Simulation summary

1. Mn-for-Mo substitution at the (112)[1$\bar{1}$0] symmetric tilt grain boundary in MoSi$_2$ with the C11b structure, Γ = 1/0.82 atoms/nm²: RPBE (remark: not checked against measurements) impurity segregation energy at the most favourable site with respect to a substitutional lattice site in bulk MoSi$_2$ (negative = exothermic) -0.22 eV